Simulation summary

the gas-phase dissociation Si(OMe)3(dmp)⁺ → Si(OMe)3 + dmp⁺ (rearranged) (dmp: 3-dimethylaminopropyl) was studied in ωB97M-V//ωB97X-D3(BJ) (remark: not checked against measurements), where its ΔE_diss(0 K) equals 1.89 eV.

the gas-phase dissociation Fe(CO)3(thf)⁺ → Fe(CO)3⁺ + THF (thf: tetrahydrofuran) was studied in ωB97M-V//ωB97X-D3(BJ) (remark: not checked against measurements; far from the other functionals; a ground state's spin is unsure), where its ΔE_diss(0 K) equals 1.82 eV.

the gas-phase dissociation Sc(tBu)Cl2⁺ (rearranged) → Sc(tBu)Cl⁺ + Cl was studied in ωB97M-V//ωB97X-D3(BJ) (remark: not checked against measurements), where its ΔE_diss(0 K) equals 3.46 eV.

the gas-phase dissociation PdF(hfac)⁺ → Pd(hfac)⁺ + F (hfac: hexafluoroacetylacetonato) was studied in ωB97M-V//ωB97X-D3(BJ) (remark: not checked against measurements), where its ΔE_diss(0 K) equals 2.12 eV.

the gas-phase dissociation Cr(CO)4(SMe2)⁺ → Cr(CO)3(SMe2)⁺ + CO was studied in ωB97M-V//ωB97X-D3(BJ) (remark: not checked against measurements; far from the other functionals; the double hybrid and the other functionals disagree; a ground state's spin is unsure), where its ΔE_diss(0 K) equals 0.44 eV.

Within ωB97M-V//ωB97X-D3(BJ), the reaction W(PF3)4⁺(g) → W(PF3)3⁺(g) + PF3(g) (remark: not checked against measurements) is found to have a ΔE_diss(0 K) of 1.66 eV.

Within ωB97M-V//ωB97X-D3(BJ), the gas-phase dissociation SePh2⁺ → SePh + Ph⁺ (remark: not checked against measurements) is found to have a ΔE_diss(0 K) of 3.56 eV.

Within ωB97M-V//ωB97X-D3(BJ), the gas-phase dissociation Ni(CO)3(NCMe)⁻ (in loosely held pieces) → Ni(CO)2(NCMe)⁻ + CO (NCMe: acetonitrile) (remark: not checked against measurements; the double hybrid and the other functionals disagree; the ion may have a lower form) is found to have a ΔE_diss(0 K) of 1.47 eV.

the gas-phase dissociation RhCp(NCMe)⁻ → RhCp⁻ + MeCN (NCMe: acetonitrile) was studied in ωB97M-V//ωB97X-D3(BJ) (remark: not checked against measurements; the ion may have a lower form), where its ΔE_diss(0 K) equals 1.98 eV.

the gas-phase dissociation BMe2(acac)⁻ → BMe(acac) + CH3⁻ (acac: acetylacetonato) was studied in ωB97M-V//ωB97X-D3(BJ) (remark: not checked against measurements), where its ΔE_diss(0 K) equals 2.80 eV.

the gas-phase dissociation Zr(NMe2)3(SMe)⁻ → Zr(NMe2)2(SMe) + NMe2⁻ was studied in ωB97M-V//ωB97X-D3(BJ) (remark: not checked against measurements), where its ΔE_diss(0 K) equals 3.42 eV.

the gas-phase dissociation RuH(hfac)(CO)2⁺ → Ru(hfac)(CO)2⁺ + H (hfac: hexafluoroacetylacetonato) was studied in ωB97M-V//ωB97X-D3(BJ) (remark: not checked against measurements), where its ΔE_diss(0 K) equals 2.22 eV.

Within ωB97M-V//ωB97X-D3(BJ), the reaction YCl2(NiPr2)⁺(g) → YCl2⁺(g) + NiPr2(g) (remark: not checked against measurements) is found to have a ΔE_diss(0 K) of 3.02 eV.

Within ωB97M-V//ωB97X-D3(BJ), the gas-phase dissociation Ti(SiH3)(NMe2)3⁺ (rearranged) → Ti(NMe2)3 + SiH3⁺ (remark: not checked against measurements) is found to have a ΔE_diss(0 K) of 4.50 eV.

Within ωB97M-V//ωB97X-D3(BJ), the gas-phase dissociation Cr(C6H6)(CO)3⁺ → Cr(C6H6)(CO)2⁺ + CO (remark: not checked against measurements; far from the other functionals; the double hybrid and the other functionals disagree) is found to have a ΔE_diss(0 K) of 0.98 eV.

the gas-phase dissociation Pt(MeCp)HMe2⁻ (rearranged) → PtHMe2⁻ + MeCp was studied in ωB97M-V//ωB97X-D3(BJ) (remark: not checked against measurements), where its ΔE_diss(0 K) equals 1.40 eV.

the gas-phase dissociation Cr(CO)4(CNMe)⁻ → Cr(CO)4⁻ + CNMe (CNMe: methyl isocyanide) was studied in ωB97M-V//ωB97X-D3(BJ) (remark: not checked against measurements), where its ΔE_diss(0 K) equals 1.56 eV.

Within ωB97M-V//ωB97X-D3(BJ), the gas-phase dissociation NbCl5(thf)⁻ → NbCl4(thf) + Cl⁻ (thf: tetrahydrofuran) (remark: not checked against measurements) is found to have a ΔE_diss(0 K) of 2.21 eV.

the gas-phase dissociation La(NEtMe)2(OH)⁺ → La(NEtMe)2 + OH⁺ was studied in ωB97M-V//ωB97X-D3(BJ) (remark: not checked against measurements), where its ΔE_diss(0 K) equals 11.92 eV.

Within ωB97M-V//ωB97X-D3(BJ), the gas-phase dissociation SbCl2(NHtBu)⁻ → SbCl(NHtBu)⁻ + Cl (remark: not checked against measurements) is found to have a ΔE_diss(0 K) of 3.43 eV.

the gas-phase dissociation Co(CO)2(NO)(SMe2)⁻ (in loosely held pieces) → Co(CO)2(SMe2) + NO⁻ was studied in ωB97M-V//ωB97X-D3(BJ) (remark: not checked against measurements; spin-contaminated), where its ΔE_diss(0 K) equals 2.37 eV.

the gas-phase dissociation TeH(NEt2)⁺ → Te(NEt2) + H⁺ was studied in ωB97M-V//ωB97X-D3(BJ) (remark: not checked against measurements; the ion is at best metastable), where its ΔE_diss(0 K) equals 8.64 eV.

Within ωB97M-V//ωB97X-D3(BJ), the gas-phase dissociation SiF3(NMe2)⁺ → SiF3 + NMe2⁺ (rearranged) (remark: not checked against measurements) is found to have a ΔE_diss(0 K) of 1.39 eV.

the gas-phase dissociation Ti(SiMe3)(OMe)3⁺ (rearranged) → Ti(SiMe3)(OMe)2⁺ (rearranged) + OCH3 was studied in ωB97M-V//ωB97X-D3(BJ) (remark: not checked against measurements), where its ΔE_diss(0 K) equals 5.08 eV.